DFT (r2SCAN) predicts that Li2SiGe3As6 [P1] has a volume of 22.6 Å³/atom.

DFT (PBEsol) predicts that PdNF [P-1] has an a of 2.969 angstrom, a unit-cell parameter b of 5.240 angstrom and a length of lattice vector c of 5.564 angstrom.

DFT (PBEsol) gives HfGeO4 [C2/c] (remark: doubtful: it relaxed to a cell whose proportions differ from the given one's by over 8%) a calculated widest DOS gap near the Fermi level EF of 4.220 eV and a calculated gap between the highest occupied and lowest unoccupied levels of 4.220 eV.

hybrid DFT (HSE06) predicts that an isolated sheet of PdSeICl [P-1] (2-layer-thick film) (remark: doubtful: the cells may differ in a second way, such as a distortion that only some of them made, so their differences needn't come from the stated change) has an ionization energy of 6.39 eV.